Computed values

bare Ru(0001), ordered monolayer of the sulfonic acid C8H18O3S (R-SO3H → RSO3* + ½ H2, R = octyl), 3.17 molecules per nm², 1 per cell by r2SCAN+rVV10 on rev-vdW-DF2 geometries (remark: not checked against measurements) → monolayer formation energy per molecule from the uncoated substrate and the vapor (negative values favorable) -2.57 eV, work function of the bare surface 5.17 eV
gaseous TaMe3 by ωB97M(2)//PBE0-D3(BJ) (remark: a ground state's spin is unsure) → triplet energy relative to the singlet state 5.2 kJ/mol
amorphous phase of In-Ga-Zn-O with 2:1:1 cation stoichiometry, Zn atom (bonded to 4 O; 3.47 Å from the defect) at interstitial H (charge -1; as a hydroxyl; nearest metals Zn at 2.5 Å, Zn at 2.6 Å, In at 2.6 Å, In at 2.8 Å and Ga at 2.8 Å) by r2SCAN (remark: such values missed their lab check; a learned potential made the glass; metals trap two of the electrons, and in HSE06 such forms are almost never as stable as charge +1; includes a lasting rearrangement of the glass; the sign means little, as η is near 1) → ⁶⁷Zn quadrupole coupling C_Q (eQV_zz/h) -27.2 MHz, η (EFG) 0.98
alpha-germanium monotelluride (R3m), point defect W<sub>Ge</sub> by r2SCAN+rVV10 (remark: the spin is unsure) → unpaired-spin count for q = +1 3
tungsten disilicide (WSi<sub>2</sub>) (I4/mmm), substrate-free layer, 0.68 nm thick, parallel to the (110) plane, 3 atomic layers, with 5.6 N atoms/nm² adsorbed in an ordered layer on the top face by r2SCAN → relaxed interlayer spacing d_1,2 (layers numbered from the top) 2.330 angstrom, relaxed interlayer spacing d_2,3 (layers numbered from the top) 2.261 angstrom
an intermediate of the gas-phase silylation RhCl(CO)2 + Si2H6 → Rh(SiH3)(CO)2 + SiH3Cl, singlet, whose only reacting bonds are the old Rh-Cl and the new Rh-Si, off the path by ωB97X-D3(BJ) → entropy change from the isolated reactants at 298 K and 1 bar -173.5 J/(mol K), Rh–Si distance for the extra bond between the two reactants 2.33 angstrom, Rh-Si Mayer bond order (extra bond between the reactants) 0.90, Hirshfeld partial charge summed over the first reactant's atoms 0.07 e
Hf–O bond scission in Hf(OH)<sub>3</sub>-OHf(OH)<sub>3</sub>, a molecular model of HfO<sub>2</sub>, via acidic hydrolysis with H<sub>3</sub>O⁺ in water, no further explicit waters, etchant at 1 mol/L, hydrolysis by PBE0-D3(BJ)/SMD//B3LYP-D4 (remark: this method missed its lab check; the change with temperature is unreliable; the metal has fewer neighbors than in many solids, so may react far more easily than its film; the metal may hold too few waters; with so few waters the separated reactants lie too high, so the etchant seems too reactive; ωB97M-V's barriers on metals are below measured ones; forms with a further bridge, which can be much lower, were left out) → log10 of the pseudo-first-order Eyring rate constant per bond in s⁻¹ at 80 °C and 1 mol/L etchant 3.9, log10 of the pseudo-first-order Eyring rate constant per bond in s⁻¹ at 160 °C and 1 mol/L etchant 5.4
clean TiSi<sub>2</sub>(001) with the C54 structure, reaction MoCl5 → MoCl3* + Cl* + Cl* (in which further bonds part too), 1.57 nm² cell, gas at 10 Pa by transition-state theory on rev-vdW-DF2//r2SCAN+rVV10 (remark: this method missed its lab check on sticking probabilities; other bonds change too; the slab has a lower form) → Arrhenius activation energy of the surface reaction starting from the adsorbed state at 250 °C 0.22 eV, common logarithm of the forward reaction rate coefficient (per second, from the adsorbed state) at 250 °C 10.6, log10 of the reverse rate constant in s⁻¹ at 250 °C 5.6, base-10 logarithm of the reactive sticking coefficient, 250 °C 0.0
gaseous Ga(GeH3)Cl2, name: dichloro(germyl)gallium by binary-encounter-Bethe (BEB) theory on Hartree-Fock orbitals with an ωB97M-V threshold (remark: not checked against measurements) → total electron-impact ionization cross section at 12 eV 0.227 Å², total electron-impact ionization cross section at 15 eV 1.79 Å², total electron-impact ionization cross section at 20 eV 5.18 Å², total electron-impact ionization cross section at 30 eV 9.51 Å², total electron-impact ionization cross section at 50 eV 12.7 Å², total electron-impact ionization cross section at 70 eV 13.1 Å²
a free-standing (001) film of 3 cation layers cut from brookite (Pbca) TiO2, indexed on a 9.2 × 5.4 × 5.1 Å cell, bare by PBEsol on r2SCAN+rVV10 geometries (remark: not checked against measurements; these methods wrongly put other TiO2 phases below rutile) → bulk energy of the corresponding polymorph with respect to rutile (P42/mnm) -41.9 meV per cation
amorphous phase of In-Ga-Zn-O with 2:2:1 cation stoichiometry, O atom (bonded to 2 In and 1 Zn at 1.89 to 2.17 Å), defect-free, quenched sample 6 by r2SCAN with semicore states (remark: such values missed their lab check; a learned potential made the glass) → C_Q(¹⁷O) 3.51 MHz
gaseous NbCl, name: niobium monochloride by ωB97X-D3(BJ) → Nb-Cl internuclear distance 2.298 angstrom
adsorbed CH<sub>3</sub>OH on Rh(111) with preadsorbed Cl at 7.0 atoms/nm², 1.01 nm² cell by rev-vdW-DF2 (remark: this method missed its lab check on clean surfaces) → adsorption energy, with more negative values meaning stronger binding -0.48 eV, weakening of adsorption relative to the clean surface (positive if weaker) 0.18 eV
amorphous phase of In-Ga-Zn-O with 5:1:3 cation stoichiometry, O atom (of a hydroxyl; neighbours Zn at 2.07 Å (which has 4 O), In at 2.19 Å (6 O), In at 2.29 Å (6 O); H at 0.987 Å; 0.99 Å from the defect) at interstitial H (charge -1; as a hydroxyl; nearest metals Zn at 2.4 Å, Zn at 2.4 Å, In at 2.7 Å, In at 2.7 Å and Ga at 2.7 Å) by HSE06 ΔSCF on r2SCAN geometries (remark: a learned potential made the glass; it may ionize in a larger cell; metals trap two of the electrons, and in HSE06 such forms are almost never as stable as charge +1; without the cell's charged background, about 0.2 eV higher per unit of positive charge) → O 1s binding energy relative to the average for oxygen in the defect-free film 1.94 eV
Br + Ta system (two neutral atoms in free space), lowest electronic state found, spin-unrestricted by scalar-relativistic Hartree-Fock (remark: unlike r2SCAN's) → N<sub>α</sub> − N<sub>β</sub> at R = 1.6 Å 2, N<sub>α</sub> − N<sub>β</sub> at R = 1.8 Å 4
4H-SiC (P63mc) with Sn on 1.56% of the Si sites (7.6×10²⁰ cm⁻³), periodic array of neutral dopants, site beside 4 C (hexagonal), at the undoped r2SCAN lattice, site symmetry 3m, no spin-orbit coupling by LAK on r2SCAN geometries (remark: not checked against measurements) → computed host E<sub>g</sub> without dopants 3.008 eV
Si(OEt)4 adsorbed on bare Si0.5Ge0.5(100), with buckled dimers (p(2×2)), coverage 0.82 per nm², intact by r2SCAN+rVV10 (remark: one random arrangement of the alloy) → shortest O_ads–Si_surf bond distance 1.88 angstrom, maximum change in Si–O bond length upon adsorption 0.094 angstrom, maximum change in C–O bond length upon adsorption 0.073 angstrom, largest Δr(C–C) upon adsorption -0.012 angstrom
the gas-phase ion-pair formation e⁻ + 4-MeC6H4NH2 → C6H6N⁺ (SMILES Nc1cc[c]cc1) + CH3⁻ + e⁻, parent molecule: 4-methylaniline by CCSD(T)//ωB97X-D3(BJ) (remark: not checked against measurements) → thermochemical threshold at 0 K 12.06 eV
PFCl → PF + Cl (gas phase) by ωB97M-V//ωB97X-D3(BJ) (remark: not checked against measurements) → bond strength (BDE, 0 K) 3.60 eV
V_In with added H near the a-Al<sub>2</sub>O<sub>3</sub>/a-In<sub>3</sub>GaZn<sub>2</sub>O<sub>8</sub> interface, 2.3 Å into the amorphous In3GaZn2O8 from interface 1 by HISS (remark: one site in one model; not checked against measurements) → binding energy E<sub>b</sub> referenced to an isolated H atom, positive for a bound state, with the defect charge unchanged at 0 4.86 eV
the gas-phase dissociative ionization e⁻ + SnBr4 → SnBr3 + Br⁺ + 2 e⁻ by ωB97M-V//ωB97X-D3(BJ) (remark: not checked against measurements) → thermochemical threshold at 0 K 14.59 eV
gas-phase reaction RuO4 + SiH(OSiH3)3 → RuO2(OSi(OSiH3)3)(OH), second reactant: a molecular model of a hydride; surface modeled: silica by ωB97M-V//ωB97X-D3(BJ) → ratio of the Eckart tunneling-corrected to the uncorrected rate constant for the highest TS at 100 °C 1.3, ratio of the Eckart tunneling-corrected to the uncorrected rate constant for the highest TS at 200 °C 1.2, ratio of the Eckart tunneling-corrected to the uncorrected rate constant for the highest TS at 300 °C 1.1, ratio of the Eckart tunneling-corrected to the uncorrected rate constant for the highest TS at 400 °C 1.1
SiGe (F-43m) with Ga on 3.12% of the Si sites (7.3×10²⁰ cm⁻³), ordered alloy, periodic array of neutral dopants, at the undoped r2SCAN lattice, no spin-orbit coupling by HSE06 on r2SCAN geometries (remark: not checked against measurements) → number of free holes per dopant atom 1, computed host E<sub>g</sub> without dopants 1.091 eV
single gallium atom adsorbed on a suspended GaTe monolayer by r2SCAN+rVV10 + SOC (remark: such values missed their lab check) → charge-state transition level (+1/0) referenced to the VBM 1.22 eV, donor ionization energy (+1/0) 0.49 eV, (+1/0) charge transition level relative to the vacuum level -4.18 eV
OH-terminated amorphous Al<sub>2</sub>O<sub>3</sub> (7.2 OH nm⁻²), reaction [C2F3O2]* + Mo(CO)6 → [C2F3O2]Mo(CO)5* + CO at a full inhibitor layer of CF3COOH (bound by CF3COOH + OH* → C2O2F3* + H2O; 3.6 per nm²), 1.11 nm² cell, gas at 10 Pa by transition-state theory on ωB97M-V//r2SCAN+rVV10 (remark: not checked against measurements; an unconfirmed saddle; one patch of a glass that a learned potential made; the slab has a lower form; with estimated vibrations) → Arrhenius activation energy of the surface reaction starting from the adsorbed state at 250 °C 1.45 eV, common logarithm of the forward reaction rate coefficient (per second, from the adsorbed state) at 250 °C -1.2, log10 of the reverse rate constant in s⁻¹ at 250 °C 8.2, base-10 logarithm of the reactive sticking coefficient, 250 °C -12.4
amorphous InGaZnO4, O atom (bonded to 1 In, 1 Ga and 1 Zn; 3.53 Å from the defect) at an O vacancy (charge 0; the missing O was bonded to 1 In, 2 Ga and 1 Zn; nearest metals In at 1.6 Å, Zn at 2.0 Å, Ga at 2.3 Å, Ga at 2.5 Å and Ga at 2.8 Å) by LAK on r2SCAN geometries (remark: such values missed their lab check; a learned potential made the glass) → C_Q(¹⁷O) 5.27 MHz
amorphous phase of In-Ga-Zn-O with 2:1:2 cation stoichiometry, O atom (bonded to 1 In, 1 Ga and 2 Zn at 1.85 to 2.20 Å), defect-free, quenched sample 4 by r2SCAN (remark: such values missed their lab check; a learned potential made the glass) → C_Q(¹⁷O) -2.27 MHz, η (EFG) 0.58
polar orthorhombic Hf<sub>0.5</sub>Zr<sub>0.5</sub>O<sub>2</sub> with Sn substituting for 6.25% of the cations, stress-free, one quasi-random Hf15Zr15Sn2O64 cell by LDA (remark: not checked against measurements) → unit-cell dimension a 5.201 angstrom, b lattice parameter 4.996 angstrom, lattice parameter c 5.017 angstrom
Ru(CH3C(CH)C(CH2)CH3)(CO)3 adsorbed on Ru/Si-terminated CsCl-type RuSi(110) by rev-vdW-DF2 → smallest bond length between Ru of the adsorbate and Si of the surface 2.51 angstrom, minimum Ru-Ru bond length between adsorbate and surface 2.85 angstrom, smallest bond length between C of the adsorbate and Ru of the surface 2.01 angstrom, longest Ru–C bond in the adsorbed species 2.22 angstrom, longest C–C bond in the adsorbed species 1.52 angstrom, longest C–O bond in the adsorbed species 1.18 angstrom
B-tantala, point defect S<sub>O</sub>, on the 4e site with 2 Ta neighbours at a mean 1.91 Å by HSE06 (remark: an unsure finite-size correction; the host's gap is unsure) → charge-state transition level (+6/0) referenced to the VBM 2.21 eV, charge-state transition level (+6/0) under the CBM 2.55 eV
calcium monosilicide (CaSi) (Cmcm), vacancy-mediated Ca self-diffusion jump, 3.83 Å jump with fractional vector -0.5, -0.22, -0.5 by PBEsol + a wind-force scattering model (remark: the same calculation in r2SCAN missed its lab check; the calculated sign isn't robust) → electron-wind parameter K = ρZ_wind for I ∥ jump vector, counted negative when the wind drives the atom along the electron flow -3 μΩ·cm
CHOH* → COH* + H* on Ni(111) by r2SCAN+rVV10//rev-vdW-DF2 (remark: the same calculation in rev-vdW-DF2 missed its lab check) → reaction barrier measured from the adsorbed reactant 0.12 eV